Computed values

RPBE predicts that manganese zinc carbide (Mn3ZnC) [Pm-3m] (AFM, alternating (111) planes) (remark: doubtful: it includes the strain energy of another functional's geometry) has an energy referenced to the solution from a ferromagnetic initial guess of 81.32 meV per Mn atom.

DFT-r2SCAN gives Mn2PI [Cm] a calculated smallest direct gap of 1.329 eV.

CHGNet 0.3.0 (machine-learned potential) predicts that potassium scandium tin oxide (KScSn2O6) [P4/mmm] has a C44 of 3.61 GPa and a Poisson's ratio (Hill) of 0.403.

GW (G0W0 from PBE) gives AlPS4 (aluminum thiophosphate) [I222] a calculated smallest direct gap of 4.506 eV.

DFT (LDA) predicts that gallium carbide (Ga4C3) [R-3m] (remark: doubtful: it includes the strain energy of another functional's geometry) has an E_form of 0.53 eV atom⁻¹.

PET-MAD-S 1.6 (machine-learned potential) predicts that lead tin sulfide (Pb6SnS7) [R-3m] (pressure: 1.5 GPa) has an average volume per atom of 25.8 A^3/atom.

vdW-DF-cx predicts that SnVGe2 [P-4m2] has a calculated Eg of 0.00 eV.

PET-OMat-S (machine-learned potential) gives platinum cobalt silicide (PtCo2Si3) [P4/mmm] a C11 of 248.1 GPa, a C12 of 162.4 GPa, a C13 of 157.8 GPa, a C33 of 231.3 GPa and a C44 of -175.9 GPa.

PBE+D3(BJ) gives 1T'-molybdenum ditelluride an average DOS within approximately ±0.4 eV of the Fermi level of 0.367 states/eV per atom.

DFT (LDA) predicts that Ti4S5SeTe2 [P3m1] (at 2 GPa) has a calculated Eg of 0.00 eV.

DFT-PBEsol predicts that PbZrO3 (lead zirconate) [Amm2] (remark: doubtful: it includes the strain energy of another functional's geometry) has an E_form of -2.53 eV atom⁻¹.

PET-OMAD-S+D3(BJ) (machine-learned potential) predicts that Al4B3P7 [Cm] ((001) biaxial strain, ε = +0.5%) has a strain energy per atom of 0.577 meV per atom and an average of the two in-plane principal stresses (tension taken as positive) of 1.134 GPa.

DFT-r2SCAN gives Rh2Ni3Al10 [P4/mmm] (+1.5% biaxial strain in the (001) plane) an average DOS within approximately ±0.4 eV of the Fermi level of 0.371 states/eV per atom.

DFT-PBE predicts that full-Heusler TaFe2Al has an E_form of -0.45 eV atom⁻¹.

PET-MAD-S 1.6 (machine-learned potential) gives TiAs (titanium arsenide) [Fm-3m] a Voigt–Reuss–Hill shear modulus of 71.97 GPa, an E_Hill of 177.4 GPa, a C11 of 266.5 GPa, a C12 of 32.46 GPa and a C44 of 51.42 GPa.

DFT-PBEsol predicts that intermetallic CaGa2 [P6/mmm] has an average DOS within approximately ±0.2 eV of the Fermi level of 0.459 states/eV per atom and an average Fermi velocity of 6.892 10⁵ m/s.